Computed values

r2SCAN meta-GGA gives Ti₂NbC₂ in C2/c a Ti-site bond length averaged over the 4 nearest neighbours of 2.153 Å.